Crystal	Symmetry	System	Method	Remark	Result
TiZrGeSi<sub>3</sub>	#5	-	r²SCAN	-	distance from germanium to the closest atom in its first coordination shell 2.606 Å; longest Ge bond length in the first coordination shell 3.360 Å
Mg2CdGeS4	Cm	+3% biaxial strain in the (001) plane	r²SCAN+rVV10	doubtful: two programs disagree under rev-vdW-DF2	distance from germanium to the closest atom in its first coordination shell 2.453 Å
Ir<sub>4</sub>Zr<sub>4</sub>Si<sub>3</sub>Ge	#6	-	r²SCAN	-	distance from germanium to the closest atom in its first coordination shell 2.520 Å; longest Ge bond length in the first coordination shell 2.835 Å
Ni<sub>2</sub>Co<sub>2</sub>Ti<sub>3</sub>ZrGe<sub>4</sub>	#6	-	r²SCAN	-	distance from germanium to the closest atom in its first coordination shell 2.338 Å; longest Ge bond length in the first coordination shell 2.757 Å
InGeS<sub>3</sub>	#12	-	r²SCAN+D3(BJ)	-	distance from germanium to the closest atom in its first coordination shell 2.220 Å; longest Ge bond length in the first coordination shell 2.266 Å
SnGeSi4C4	Cm	-	r²SCAN	-	distance from germanium to the closest atom in its first coordination shell 2.292 Å; longest Ge bond length in the first coordination shell 2.316 Å
Si4C3Ge	Pm	-	PBEsol	-	distance from germanium to the closest atom in its first coordination shell 2.250 Å; longest Ge bond length in the first coordination shell 2.282 Å
Co4Al2Si3Ge	Cm	-	r²SCAN	-	distance from germanium to the closest atom in its first coordination shell 2.286 Å; longest Ge bond length in the first coordination shell 2.805 Å
Nb<sub>2</sub>Zr<sub>2</sub>Ge<sub>3</sub>	#12	-	r²SCAN	-	distance from germanium to the closest atom in its first coordination shell 2.654 Å; longest Ge bond length in the first coordination shell 2.978 Å
In4PbGe3Te4	Pm	-	r²SCAN+D3(BJ)	-	distance from germanium to the closest atom in its first coordination shell 2.476 Å; longest Ge bond length in the first coordination shell 2.743 Å
orthorhombic GeTe	-	under an applied pressure of 1 GPa	r²SCAN+rVV10	doubtful: the cell's symmetry or starting geometry may have kept it from a lower structure	distance from germanium to the closest atom in its first coordination shell 2.951 Å; longest Ge bond length in the first coordination shell 2.955 Å
Y6Cu6InGe2	C2/m	-	r²SCAN	-	distance from germanium to the closest atom in its first coordination shell 2.681 Å; longest Ge bond length in the first coordination shell 2.681 Å
Ag<sub>2</sub>BaGeSSe<sub>3</sub>	#8	-	HSE06	-	distance from germanium to the closest atom in its first coordination shell 2.213 Å; longest Ge bond length in the first coordination shell 2.356 Å
A15 Nb<sub>3</sub>Ge	-	under biaxial strain of -0.5% in the (111) plane	r²SCAN	doubtful: the cells may differ in a second way, such as a distortion that only some of them made, so their differences needn't come from the stated change	distance from germanium to the closest atom in its first coordination shell 2.866 Å; longest Ge bond length in the first coordination shell 2.882 Å; (111) out-of-plane strain 0.783 %
MgGeO3	P21/m	-	HSE06+D3	-	distance from germanium to the closest atom in its first coordination shell 1.716 Å; longest Ge bond length in the first coordination shell 1.775 Å
Pb<sub>2</sub>SiGe<sub>2</sub>	#8	-	r²SCAN	-	distance from germanium to the closest atom in its first coordination shell 2.399 Å; longest Ge bond length in the first coordination shell 2.785 Å
CoNbHfGe<sub>2</sub>	#12	-	r²SCAN	-	distance from germanium to the closest atom in its first coordination shell 2.285 Å; longest Ge bond length in the first coordination shell 2.871 Å